β-Cu2HgI4 (I-42m)
functional: r2SCAN+rVV10
I NQCC (absolute value): 505 MHz
highest nuclear quadrupole resonance frequency of iodine: 135 MHz

Ti₂TaPt (Ama2)
functional: r2SCAN
d_NN(Ti–Ta): 2.53 angstrom
shortest Ti–Ti distance: 2.53 angstrom
d_NN(Ta–Pt): 2.82 angstrom

Ag3GaBr2F6 (C2/m)
functional: r2SCAN
average net Bader charge per Ag atom: 0.88 e
average net Bader charge per Ga atom: 2.18 e
average net Bader charge per Br atom: -0.18 e
average net Bader charge per F atom: -0.74 e

Mg₆CrVO₈ (P4/mmm)
functional: r2SCAN+U
V NQCC (absolute value): 0.051 MHz
highest nuclear quadrupole resonance frequency of vanadium: 0.011 MHz